Calculations on an isolated sheet of NbSe2Cl2 in P-1, No. 2 (2 layers) with rev-vdW-DF2 yield an EA of 4.42 eV. With PBEsol, we obtain for the (100) facet of Pt5Cu2Ga in Pbam, No. 55 (13.4 Å film) a density of states N(E) averaged over approximately E_F ± 0.2 eV of 0.677 states/eV per atom.